First-principles data

According to HSE06 (relaxed in HSE06), interstitial H in amorphous InGaZnO4 (cooled at 3 K/ps) (168-atom sample no. 6, Fermi level at the conduction band minimum, against ½H2) (remark: a learned potential made the glass; not checked against measurements) has a formation energy at the most stable site (charge +1) of -1.18 eV, a formation energy at the most stable site (charge -1, counting only the hydride at -1) of 0.81 eV and a formation energy at the most stable site (charge -1, as a hydroxyl beside two trapped electrons) of 0.12 eV.